DFT results

amorphous oxide of Ga and Zn in the atomic ratio 5:1, O atom (neighbours Ga at 1.78 Å (which has 4 O), Ga at 1.87 Å (5 O), Ga at 2.09 Å (6 O)), defect-free, melt-quenched sample 7, broadened by 1 eV, energy scale aligned to the experimental peak of ZnO by r2SCAN with half a core hole (remark: such values missed their lab check; a learned potential made the glass) → O K-edge absorption onset at a cross section of 0.25 Mb 532.79 eV, centre of gravity of the oxygen K-edge X-ray absorption spectrum over 528–548 eV 539.46 eV, position of the 1st of 2 absorption peaks at the O K edge 535.4 eV, E_peak (O K-edge XAS, 2nd of 2 peaks) 541.7 eV
amorphous In-Ga-Zn oxide (In:Ga:Zn = 2:2:1), O atom (neighbours Ga at 1.85 Å (which has 4 O), Ga at 1.87 Å (4 O), In at 2.05 Å (5 O)), defect-free, quenched sample 8, 1 eV broadening, energy scale calibrated to ZnO's measured peak by r2SCAN with a full core hole (remark: such values missed their lab check; a learned potential made the glass) → O K-edge absorption onset at a cross section of 0.25 Mb 532.23 eV, centre of gravity of the oxygen K-edge X-ray absorption spectrum over 528–548 eV 539.18 eV, position of the 1st of 3 absorption peaks at the O K edge 534.0 eV, E_peak (O K-edge XAS, 2nd of 3 peaks) 537.6 eV, O K-edge XANES peak position (peak 3 of 3) 547.2 eV
amorphous oxide of In and Ga in the atomic ratio 1:1, O atom (neighbours Ga at 1.88 Å (which has 4 O), Ga at 1.91 Å (5 O), In at 2.16 Å (5 O)), defect-free, melt-quenched sample 5, broadened by 1 eV, energy scale aligned to the experimental peak of ZnO by LAK with a full core hole on r2SCAN geometries (remark: such values missed their lab check; a learned potential made the glass) → O K-edge absorption onset at a cross section of 0.25 Mb 532.33 eV, centre of gravity of the oxygen K-edge X-ray absorption spectrum over 528–548 eV 538.59 eV, position of the 1st of 4 absorption peaks at the O K edge 534.2 eV, E_peak (O K-edge XAS, 2nd of 4 peaks) 538.0 eV, O K-edge XANES peak position (peak 3 of 4) 539.6 eV, O K-edge XAS peak position (4th of 4 peaks) 541.4 eV
amorphous oxide of Ga and Zn in the atomic ratio 1:1, O atom (of a hydroxyl; neighbours Ga at 1.89 Å (which has 4 O), Zn at 2.01 Å (4 O), Zn at 2.25 Å (4 O); H at 1.011 Å; 1.01 Å from the defect) at interstitial H (charge +1; as a hydroxyl; nearest metals Ga at 2.3 Å, Zn at 2.4 Å, Zn at 2.5 Å, Ga at 2.7 Å and Ga at 2.8 Å), 1 eV line broadening, absolute energy scale set by the measured peak of ZnO by r2SCAN with half a core hole (remark: such values missed their lab check; a learned potential made the glass) → O K-edge absorption onset at a cross section of 0.25 Mb 534.10 eV, centre of gravity of the oxygen K-edge X-ray absorption spectrum over 528–548 eV 540.33 eV, energy of the sole O K-edge XANES peak 540.9 eV
amorphous In-Ga oxide (In:Ga = 2:1), O atom (neighbours Ga at 1.91 Å (which has 5 O), In at 2.04 Å (5 O), In at 2.07 Å (5 O); 3.92 Å from the defect) at an O vacancy (charge +2; the missing O was bonded to 3 In and 1 Ga; nearest metals Ga at 1.8 Å, In at 2.1 Å, In at 2.1 Å, In at 2.6 Å and Ga at 3.8 Å), 1 eV broadening, energy scale calibrated to ZnO's measured peak by r2SCAN with a full core hole (remark: such values missed their lab check; a learned potential made the glass; includes a lasting rearrangement of the glass) → O K-edge absorption onset at a cross section of 0.25 Mb 531.68 eV, centre of gravity of the oxygen K-edge X-ray absorption spectrum over 528–548 eV 538.55 eV, position of the 1st of 4 absorption peaks at the O K edge 534.1 eV, E_peak (O K-edge XAS, 2nd of 4 peaks) 537.2 eV, O K-edge XANES peak position (peak 3 of 4) 539.8 eV, O K-edge XAS peak position (4th of 4 peaks) 544.2 eV
amorphous indium gallium zinc oxide with an atomic ratio of In:Ga:Zn = 1:1:2, O atom (neighbours Zn at 1.90 Å (which has 4 O), Zn at 2.04 Å (4 O), In at 2.14 Å (5 O), In at 2.39 Å (6 O)), defect-free, melt-quenched sample 8, broadened by 1 eV, energy scale aligned to the experimental peak of ZnO by r2SCAN with half a core hole (remark: such values missed their lab check; a learned potential made the glass) → O K-edge absorption onset at a cross section of 0.25 Mb 531.50 eV, centre of gravity of the oxygen K-edge X-ray absorption spectrum over 528–548 eV 538.55 eV, position of the 1st of 5 absorption peaks at the O K edge 533.7 eV, E_peak (O K-edge XAS, 2nd of 5 peaks) 535.1 eV, O K-edge XANES peak position (peak 3 of 5) 536.9 eV, O K-edge XAS peak position (4th of 5 peaks) 539.5 eV
amorphous indium gallium zinc oxide with an atomic ratio of In:Ga:Zn = 3:2:1, O atom (neighbours In at 2.16 Å (which has 6 O), In at 2.16 Å (5 O), In at 2.18 Å (5 O), In at 2.24 Å (6 O)), defect-free, melt-quenched sample 7, broadened by 1 eV, energy scale aligned to the experimental peak of ZnO by r2SCAN with a full core hole (remark: such values missed their lab check; a learned potential made the glass) → O K-edge absorption onset at a cross section of 0.25 Mb 531.91 eV, centre of gravity of the oxygen K-edge X-ray absorption spectrum over 528–548 eV 537.89 eV, position of the 1st of 2 absorption peaks at the O K edge 533.5 eV, E_peak (O K-edge XAS, 2nd of 2 peaks) 537.4 eV
amorphous oxide of In and Zn in the atomic ratio 2:1, O atom (neighbours Zn at 1.96 Å (which has 5 O), In at 2.12 Å (6 O), In at 2.17 Å (6 O), In at 2.42 Å (6 O)), defect-free, melt-quenched sample 8, broadened by 1 eV, energy scale aligned to the experimental peak of ZnO by LAK with a full core hole on r2SCAN geometries (remark: such values missed their lab check; a learned potential made the glass) → O K-edge absorption onset at a cross section of 0.25 Mb 531.30 eV, centre of gravity of the oxygen K-edge X-ray absorption spectrum over 528–548 eV 538.45 eV, position of the 1st of 4 absorption peaks at the O K edge 533.3 eV, E_peak (O K-edge XAS, 2nd of 4 peaks) 535.8 eV, O K-edge XANES peak position (peak 3 of 4) 539.9 eV, O K-edge XAS peak position (4th of 4 peaks) 544.5 eV
amorphous In-Ga oxide (In:Ga = 1:2), O atom (neighbours Ga at 1.80 Å (which has 4 O), Ga at 1.83 Å (4 O), In at 2.22 Å (4 O); 3.0 Å from the defect) at an O vacancy (charge 0; the missing O was bonded to 1 In and 3 Ga; nearest metals In at 1.8 Å, Ga at 1.9 Å, Ga at 2.3 Å, Ga at 2.3 Å and Ga at 3.2 Å), 1 eV broadening, energy scale calibrated to ZnO's measured peak by r2SCAN with a full core hole (remark: such values missed their lab check; a learned potential made the glass) → O K-edge absorption onset at a cross section of 0.25 Mb 532.20 eV, centre of gravity of the oxygen K-edge X-ray absorption spectrum over 528–548 eV 539.02 eV, position of the 1st of 4 absorption peaks at the O K edge 534.3 eV, E_peak (O K-edge XAS, 2nd of 4 peaks) 536.7 eV, O K-edge XANES peak position (peak 3 of 4) 541.1 eV, O K-edge XAS peak position (4th of 4 peaks) 546.6 eV
amorphous In-Zn oxide (In:Zn = 1:2), O atom (neighbours Zn at 1.92 Å (which has 4 O), Zn at 1.94 Å (3 O), Zn at 2.05 Å (4 O), In at 2.14 Å (6 O); 2.52 Å from the defect) at an O vacancy (charge 0; the missing O was bonded to 2 In and 2 Zn; nearest metals Zn at 1.7 Å, In at 1.8 Å, In at 2.1 Å, Zn at 2.9 Å and Zn at 3.5 Å), 1 eV broadening, energy scale calibrated to ZnO's measured peak by r2SCAN with half a core hole (remark: such values missed their lab check; a learned potential made the glass; it may ionize in a larger cell) → O K-edge absorption onset at a cross section of 0.25 Mb 531.74 eV, centre of gravity of the oxygen K-edge X-ray absorption spectrum over 528–548 eV 538.99 eV, position of the 1st of 4 absorption peaks at the O K edge 533.8 eV, E_peak (O K-edge XAS, 2nd of 4 peaks) 536.9 eV, O K-edge XANES peak position (peak 3 of 4) 539.1 eV, O K-edge XAS peak position (4th of 4 peaks) 545.9 eV
amorphous indium gallium zinc oxide with an atomic ratio of In:Ga:Zn = 2:1:3, O atom (neighbours Zn at 1.85 Å (which has 3 O), Zn at 1.93 Å (4 O), In at 2.07 Å (5 O); 3.37 Å from the defect) at an O vacancy (charge +2; the missing O was bonded to 1 Ga and 3 Zn; nearest metals Zn at 2.3 Å, Zn at 2.4 Å, Zn at 2.6 Å, Ga at 3.0 Å and Zn at 3.4 Å), 1 eV line broadening, absolute energy scale set by the measured peak of ZnO by r2SCAN with half a core hole (remark: such values missed their lab check; a learned potential made the glass) → O K-edge absorption onset at a cross section of 0.25 Mb 531.53 eV, centre of gravity of the oxygen K-edge X-ray absorption spectrum over 528–548 eV 538.42 eV, position of the 1st of 4 absorption peaks at the O K edge 534.7 eV, E_peak (O K-edge XAS, 2nd of 4 peaks) 537.4 eV, O K-edge XANES peak position (peak 3 of 4) 540.9 eV, O K-edge XAS peak position (4th of 4 peaks) 546.5 eV
amorphous oxide of In and Ga in the atomic ratio 3:1, O atom (neighbours Ga at 1.84 Å (which has 4 O), In at 2.09 Å (5 O), In at 2.30 Å (6 O)), defect-free, melt-quenched sample 8, broadened by 1 eV, energy scale aligned to the experimental peak of ZnO by r2SCAN with half a core hole (remark: such values missed their lab check; a learned potential made the glass) → O K-edge absorption onset at a cross section of 0.25 Mb 531.40 eV, centre of gravity of the oxygen K-edge X-ray absorption spectrum over 528–548 eV 538.72 eV, position of the 1st of 5 absorption peaks at the O K edge 533.1 eV, E_peak (O K-edge XAS, 2nd of 5 peaks) 534.6 eV, O K-edge XANES peak position (peak 3 of 5) 537.0 eV, O K-edge XAS peak position (4th of 5 peaks) 539.6 eV
amorphous indium gallium zinc oxide with an atomic ratio of In:Ga:Zn = 2:3:1, O atom (neighbours Ga at 1.88 Å (which has 5 O), Zn at 1.97 Å (4 O), Zn at 2.01 Å (4 O), Ga at 2.06 Å (5 O)), defect-free, melt-quenched sample 5, broadened by 1 eV, energy scale aligned to the experimental peak of ZnO by r2SCAN with a full core hole (remark: such values missed their lab check; a learned potential made the glass) → O K-edge absorption onset at a cross section of 0.25 Mb 532.80 eV, centre of gravity of the oxygen K-edge X-ray absorption spectrum over 528–548 eV 539.11 eV, position of the 1st of 4 absorption peaks at the O K edge 534.7 eV, E_peak (O K-edge XAS, 2nd of 4 peaks) 537.1 eV, O K-edge XANES peak position (peak 3 of 4) 540.9 eV, O K-edge XAS peak position (4th of 4 peaks) 546.2 eV
amorphous InGaZnO4 (cooled at 270 K/ps), O atom (neighbours Ga at 1.89 Å (which has 4 O), Ga at 1.91 Å (4 O), Ga at 1.98 Å (4 O); 1.68 Å from the defect) at an O vacancy (charge +2; the missing O was bonded to 1 In and 2 Ga; nearest metals Ga at 1.6 Å, Ga at 2.1 Å, In at 2.3 Å, In at 3.3 Å and Zn at 3.6 Å), 1 eV broadening, energy scale calibrated to ZnO's measured peak by LAK with a full core hole on r2SCAN geometries (remark: such values missed their lab check; a learned potential made the glass; includes a lasting rearrangement of the glass) → O K-edge absorption onset at a cross section of 0.25 Mb 532.32 eV, centre of gravity of the oxygen K-edge X-ray absorption spectrum over 528–548 eV 538.30 eV, position of the 1st of 2 absorption peaks at the O K edge 535.1 eV, E_peak (O K-edge XAS, 2nd of 2 peaks) 542.6 eV
amorphous indium gallium zinc oxide with an atomic ratio of In:Ga:Zn = 3:1:2, O atom (neighbours Zn at 2.04 Å (which has 5 O), In at 2.10 Å (5 O), In at 2.18 Å (5 O), In at 2.28 Å (5 O); 2.36 Å from the defect) at an O vacancy (charge +2; the missing O was bonded to 4 In; nearest metals In at 2.3 Å, In at 2.4 Å, In at 2.5 Å, In at 2.6 Å and Ga at 3.5 Å), 1 eV line broadening, absolute energy scale set by the measured peak of ZnO by r2SCAN with a full core hole (remark: such values missed their lab check; a learned potential made the glass) → O K-edge absorption onset at a cross section of 0.25 Mb 531.47 eV, centre of gravity of the oxygen K-edge X-ray absorption spectrum over 528–548 eV 538.45 eV, position of the 1st of 4 absorption peaks at the O K edge 532.7 eV, E_peak (O K-edge XAS, 2nd of 4 peaks) 535.8 eV, O K-edge XANES peak position (peak 3 of 4) 538.8 eV, O K-edge XAS peak position (4th of 4 peaks) 545.8 eV
amorphous oxide of Ga and Zn in the atomic ratio 1:5, O atom (of a hydroxyl; neighbours Ga at 1.90 Å (which has 4 O), Zn at 2.19 Å (4 O), Zn at 2.41 Å (4 O); H at 0.991 Å; 0.99 Å from the defect) at interstitial H (charge +1; as a hydroxyl; nearest metals Zn at 2.4 Å, Ga at 2.5 Å, Zn at 2.6 Å, Zn at 2.6 Å and Zn at 2.8 Å), 1 eV line broadening, absolute energy scale set by the measured peak of ZnO by r2SCAN with half a core hole (remark: such values missed their lab check; a learned potential made the glass; includes a lasting rearrangement of the glass) → O K-edge absorption onset at a cross section of 0.25 Mb 533.60 eV, centre of gravity of the oxygen K-edge X-ray absorption spectrum over 528–548 eV 539.96 eV, position of the 1st of 3 absorption peaks at the O K edge 537.6 eV, E_peak (O K-edge XAS, 2nd of 3 peaks) 540.9 eV, O K-edge XANES peak position (peak 3 of 3) 545.7 eV
amorphous oxide of Ga and Zn in the atomic ratio 2:1, O atom (neighbours Ga at 1.80 Å (which has 4 O), Zn at 2.03 Å (4 O), Zn at 2.06 Å (5 O), Zn at 2.14 Å (4 O)), defect-free, melt-quenched sample 2, broadened by 1 eV, energy scale aligned to the experimental peak of ZnO by r2SCAN with a full core hole (remark: such values missed their lab check; a learned potential made the glass) → O K-edge absorption onset at a cross section of 0.25 Mb 531.88 eV, centre of gravity of the oxygen K-edge X-ray absorption spectrum over 528–548 eV 538.53 eV, position of the 1st of 3 absorption peaks at the O K edge 535.9 eV, E_peak (O K-edge XAS, 2nd of 3 peaks) 538.0 eV, O K-edge XANES peak position (peak 3 of 3) 546.5 eV
amorphous indium gallium zinc oxide with an atomic ratio of In:Ga:Zn = 1:3:2, O atom (neighbours Ga at 1.93 Å (which has 4 O), Ga at 1.93 Å (4 O), Zn at 1.99 Å (4 O), Zn at 2.16 Å (4 O); 1.76 Å from the defect) at an O vacancy (charge +2; the missing O was bonded to 1 In, 1 Ga and 2 Zn; nearest metals Ga at 2.0 Å, Zn at 2.1 Å, Zn at 2.5 Å, In at 2.7 Å and Ga at 3.5 Å), 1 eV line broadening, absolute energy scale set by the measured peak of ZnO by r2SCAN with half a core hole (remark: such values missed their lab check; a learned potential made the glass; includes a lasting rearrangement of the glass) → O K-edge absorption onset at a cross section of 0.25 Mb 532.87 eV, centre of gravity of the oxygen K-edge X-ray absorption spectrum over 528–548 eV 539.01 eV, position of the 1st of 3 absorption peaks at the O K edge 535.5 eV, E_peak (O K-edge XAS, 2nd of 3 peaks) 537.7 eV, O K-edge XANES peak position (peak 3 of 3) 544.4 eV
amorphous oxide of In and Zn in the atomic ratio 1:5, O atom (neighbours Zn at 2.07 Å (which has 3 O), Zn at 2.11 Å (5 O), Zn at 2.11 Å (4 O), Zn at 2.14 Å (4 O), In at 2.24 Å (6 O); 2.58 Å from the defect) at an O vacancy (charge 0; the missing O was bonded to 4 Zn; nearest metals Zn at 1.7 Å, Zn at 1.7 Å, Zn at 1.8 Å, Zn at 2.4 Å and Zn at 3.2 Å), 1 eV line broadening, absolute energy scale set by the measured peak of ZnO by LAK with a full core hole on r2SCAN geometries (remark: such values missed their lab check; a learned potential made the glass) → O K-edge absorption onset at a cross section of 0.25 Mb 531.89 eV, centre of gravity of the oxygen K-edge X-ray absorption spectrum over 528–548 eV 538.22 eV, position of the 1st of 2 absorption peaks at the O K edge 533.9 eV, E_peak (O K-edge XAS, 2nd of 2 peaks) 537.0 eV
amorphous indium gallium zinc oxide with an atomic ratio of In:Ga:Zn = 4:1:1, O atom (neighbours In at 2.15 Å (which has 6 O), In at 2.18 Å (6 O), Zn at 2.20 Å (5 O), In at 2.24 Å (6 O)), defect-free, melt-quenched sample 6, broadened by 1 eV, energy scale aligned to the experimental peak of ZnO by r2SCAN with half a core hole (remark: such values missed their lab check; a learned potential made the glass) → O K-edge absorption onset at a cross section of 0.25 Mb 531.88 eV, centre of gravity of the oxygen K-edge X-ray absorption spectrum over 528–548 eV 538.06 eV, position of the 1st of 2 absorption peaks at the O K edge 534.2 eV, E_peak (O K-edge XAS, 2nd of 2 peaks) 537.9 eV
amorphous oxide of Ga and Zn in the atomic ratio 1:2, O atom (of a hydroxyl; neighbours Zn at 1.87 Å (which has 4 O), Zn at 1.93 Å (4 O); H at 0.972 Å; 0.97 Å from the defect) at interstitial H (charge +1; as a hydroxyl; nearest metals Zn at 2.4 Å, Zn at 2.5 Å, Ga at 2.6 Å, Zn at 2.7 Å and Ga at 3.4 Å), 1 eV line broadening, absolute energy scale set by the measured peak of ZnO by LAK with a full core hole on r2SCAN geometries (remark: such values missed their lab check; a learned potential made the glass; includes a lasting rearrangement of the glass) → O K-edge absorption onset at a cross section of 0.25 Mb 533.46 eV, centre of gravity of the oxygen K-edge X-ray absorption spectrum over 528–548 eV 539.54 eV, energy of the sole O K-edge XANES peak 537.8 eV
amorphous In-Ga-Zn oxide (In:Ga:Zn = 1:4:1), O atom (of a hydroxyl; neighbours Ga at 1.97 Å (which has 5 O), In at 2.15 Å (6 O), Zn at 2.21 Å (5 O); H at 0.997 Å; 1.0 Å from the defect) at interstitial H (charge +1; as a hydroxyl; nearest metals Zn at 2.5 Å, Ga at 2.6 Å, In at 2.6 Å, Ga at 2.8 Å and Ga at 2.8 Å), 1 eV broadening, energy scale calibrated to ZnO's measured peak by r2SCAN with half a core hole (remark: such values missed their lab check; a learned potential made the glass; includes a lasting rearrangement of the glass) → O K-edge absorption onset at a cross section of 0.25 Mb 533.54 eV, centre of gravity of the oxygen K-edge X-ray absorption spectrum over 528–548 eV 540.42 eV, position of the 1st of 2 absorption peaks at the O K edge 534.5 eV, E_peak (O K-edge XAS, 2nd of 2 peaks) 539.8 eV
amorphous oxide of In and Zn in the atomic ratio 1:1, O atom (of a hydroxyl; neighbours In at 2.19 Å (which has 5 O), In at 2.27 Å (6 O), In at 2.29 Å (6 O); H at 0.987 Å; 0.99 Å from the defect) at interstitial H (charge +1; as a hydroxyl; nearest metals In at 2.6 Å, In at 2.7 Å, In at 2.8 Å, Zn at 3.0 Å and In at 3.1 Å), 1 eV line broadening, absolute energy scale set by the measured peak of ZnO by r2SCAN with half a core hole (remark: such values missed their lab check; a learned potential made the glass) → O K-edge absorption onset at a cross section of 0.25 Mb 532.90 eV, centre of gravity of the oxygen K-edge X-ray absorption spectrum over 528–548 eV 540.00 eV, position of the 1st of 2 absorption peaks at the O K edge 534.5 eV, E_peak (O K-edge XAS, 2nd of 2 peaks) 541.1 eV
amorphous oxide of In and Zn in the atomic ratio 5:1, O atom (neighbours In at 1.99 Å (which has 5 O), In at 2.07 Å (5 O), In at 2.11 Å (5 O)), defect-free, melt-quenched sample 2, broadened by 1 eV, energy scale aligned to the experimental peak of ZnO by r2SCAN with half a core hole (remark: such values missed their lab check; a learned potential made the glass) → O K-edge absorption onset at a cross section of 0.25 Mb 531.26 eV, centre of gravity of the oxygen K-edge X-ray absorption spectrum over 528–548 eV 538.60 eV, position of the 1st of 4 absorption peaks at the O K edge 533.1 eV, E_peak (O K-edge XAS, 2nd of 4 peaks) 537.6 eV, O K-edge XANES peak position (peak 3 of 4) 540.1 eV, O K-edge XAS peak position (4th of 4 peaks) 544.7 eV